| crystal | space group | system | functional | remark | result |
|---|---|---|---|---|---|
| Hf on Ta's site in amorphous Ru37Ta37N26 | - | mean over sites | DFT-r2SCAN | not checked against measurements; a learned potential made the glass; only 2 sites gave a value | substitutional energy with respect to bulk hafnium and bulk tantalum -0.75 eV |
| structurally amorphous Ti36Si54O10 | - | prepared by the melt-quenching technique | r2SCAN on PBEsol geometries | not fully relaxed; a learned potential made the glass | D(EF) 0.47 states/(eV atom) |
| α-Al2O3 | - | complex of a C dopant on an O site and a Cl dopant on an O site (C_O–Cl_O), charge 0, spin 1/2, about C1 symmetry, nucleus: Al with 3 O at 1.76 to 1.87 Å, 1 C at 1.97 Å and 1 Cl at 2.19 Å, 1.97 Å from the atom with the most spin | r2SCAN on HSE06 geometries | - | ²⁷Al quadrupolar coupling constant 11.2 MHz; site spin magnetisation (Voronoi-cell integration) 0.021 electrons |
| H abstraction from BH3* forming BH2* and H* on Rh(111) functionalized with 1.9 acac per nm² | - | 1.57 nm² cell, acac: acetylacetonate | RPBE//rev-vdW-DF2 | any barrier to entering the layer is left out | TS energy vs. gas-phase reactant -1.67 eV |
| otherwise clean Si(001)-2×1 | - | reaction SiH2Cl* → SiH2* + Cl* (decomposition of an adsorbed fragment; the group's Cl moves to a surface Si atom that is three or more bonds from its site, and its Si atom bonds to a surface Si atom that is two bonds from its site) at the two atoms of one dimer (Si-SiH2Cl and Si-Cl), 2.36 nm² cell | RPBE//r2SCAN+rVV10 | r2SCAN+rVV10 missed its lab check on barriers; a state with two lone dangling bonds may have a lower, spin-polarized form; the reference surface relaxed to a lower form | E_act 0.72 eV; Ea,rev 0.97 eV |
| amorphous ternary oxide containing indium and gallium in a mole ratio of 1 to 5 | - | O atom (bonded to 1 In and 2 Ga; 2.78 Å from the defect) at interstitial H (charge -1; as H on metal; nearest metals Ga at 1.5 Å, Ga at 2.3 Å, Ga at 2.9 Å, Ga at 3.3 Å and In at 3.4 Å) | LAK on r2SCAN geometries | such values missed their lab check; a learned potential made the glass; usually not the lowest form at this charge | NQCC C_Q for ¹⁷O 4.72 MHz |
| a single Ru adatom on bare rutile TiO2(110) | - | - | transition-state theory on HSE06//r2SCAN+rVV10 with r2SCAN+rVV10's prefactor | the same calculation in r2SCAN+rVV10 missed its lab check on barriers; the adatom is metastable, as it's lower once it enters or rearranges the surface; assumes that the spin changes freely along the path; depends on the slab's thickness | single-path hopping rate in the most favorable direction at 25 °C 8e+09 s⁻¹; single-path hopping rate in the most favorable direction at 100 °C 3e+10 s⁻¹; single-path hopping rate in the most favorable direction at 250 °C 1.3e+11 s⁻¹ |
| an As vacancy near the interface of HfO2 on In-terminated InAs(001) | - | 5.0 Å into the InAs from interface 1, the upper cation-terminated (001) face of InAs against HfO2, at a site bonded to 4 In | DFT-HSE06 | one site in one model; one charge is only metastable; this method missed its lab check; includes rebonding | trap energy ET − Ev in InAs band-edge reference, vertical transition 0 → -1 1.11 eV; energy gained by relaxing the defect in charge state -1 from the geometry of charge state 0 0.60 eV; trap energy ET − Ev in InAs band-edge reference, vertical transition -1 → 0 0.02 eV; energy gained by relaxing the defect in charge state 0 from the geometry of charge state -1 0.50 eV; mass-weighted distortion ΔQ (0/-1) 14.0 amu^½ Å |
| diffusion of N within the plane of the Σ3 (111)/[1-10] symmetric tilt GB of FCC Ir | - | - | DFT-PBEsol | the same calculation in r2SCAN missed its lab check | total activation energy for diffusion along [1-10] 1.90 eV; total activation energy for diffusion along [11-2] 1.90 eV; activation energy difference relative to bulk diffusion, along the easiest direction -0.20 eV; Qgb,min − Q_bulk + E_seg -0.29 eV |
| aqueous [Mo(C2H3O2)(H2O)5]²⁺ | - | octahedral, quartet, ligand bound by 1 carboxyl O; ligand, in any protonation state: acetate | ωB97M-V/SMD//B3LYP-D4 with no outer waters | - | orbital energy of the HOMO -9.136 eV; energy of the lowest unoccupied molecular orbital (which may be diffuse) 0.347 eV; solvation energy from a continuum solvent model -952.0 kJ/mol; dipole moment about the center of mass 14.83 D |
| ordered Ga0.125Al0.875N | Cm | interstitial Pt (Pt_i), ordered alloy | DD-RSH-CAM | - | shortest Pt–N bond length, q = +4 2.07 angstrom; shortest Pt–N bond length, q = +3 2.13 angstrom; shortest Pt–N bond length, q = +1 1.94 angstrom; shortest Pt–N bond length, q = 0 1.97 angstrom; shortest Pt–N bond length, q = -1 2.00 angstrom; shortest Pt–N bond length, q = -2 2.00 angstrom |
| otherwise clean (110)-oriented GaAs surface | - | reaction H* + H* → H2(g) (recombinative desorption) at two bonded surface atoms (Ga-H and Sb-H), slab model with a 1.35 nm² lateral cell | transition-state theory on rev-vdW-DF2//r2SCAN+rVV10 | r2SCAN+rVV10 missed its lab check on barriers | log10 k (k in s⁻¹) at 400 °C 6.1; log10 k (k in s⁻¹) at 550 °C 7.4; log10 k (k in s⁻¹) at 700 °C 8.3 |
| Pt/o-HfO2/Pt stack in short circuit ((001)-oriented Pca2_1 film, (110)-oriented metal) | - | 8 cation planes thick, fcc Pt strained to fit the film, abrupt single-domain model, polarization counted from cubic fluorite, polarized from bottom to top, with one O moved from the film's outermost layer into the electrode at the bottom interface, one per 79 Å², neutral cell, planes counted from the interface that the polarization points away from | r2SCAN+rVV10 | not checked against measurements; the electrode is strained by up to 6.2%; an electrode reconstructed; the defect may be spread over several sites | local density of states at the Fermi energy in cation plane 1 0.042 per eV per cation; local density of states at the Fermi energy in cation plane 2 0.0038 per eV per cation; local density of states at the Fermi energy in cation plane 3 0.00025 per eV per cation; local density of states at the Fermi energy in cation plane 4 1.9e-05 per eV per cation; local density of states at the Fermi energy in cation plane 5 2.1e-05 per eV per cation; local density of states at the Fermi energy in cation plane 6 0.00027 per eV per cation |
| wurtzite OZn | P63mc | complex of a S dopant on an O site and a Zn monovacancy (S_O–V_Zn), most stable configuration of each charge state | DFT-r2SCAN | not checked against measurements | relaxation volume (charge state +1, electron reservoir at the VBM) 8.6 Å^3; Ω_rel for q = +1 with EF at the conduction-band minimum 10.2 Å^3; dE_f/dε_∥ ((001) biaxial strain, tension positive, charge state +1, EF = E_VBM) -67 meV/%; strain derivative of the defect formation energy for uniaxial stress along [100] (tensile strain positive), charge state +1, EF at the VBM, minimum over defect orientations -38 meV/%; upper limit over orientations of the formation energy vs. tensile strain slope, uniaxial stress along [100], charge +1, Fermi energy at the valence band edge 10 meV/% |
| MoP(PF3)3 bound to the (001) face of β-Mo2N terminated by both molybdenum and nitrogen | - | - | r2SCAN+rVV10//rev-vdW-DF2 | the same calculation in rev-vdW-DF2 missed its lab check; some starts fell apart, so it may be short-lived | reaction energy to form it from solid molybdenum and gaseous HF, PH3 and H2 -10.86 eV |
| Ni3Si | Pm-3m | Ti diffusion via vacancies, Ni-site substitutional–vacancy pair, vacancy also on the Ni site | PBEsol on r2SCAN geometries | the same calculation in r2SCAN missed its lab check; an upper bound | activation energy for diffusion with a frozen-in vacancy concentration 0.95 eV |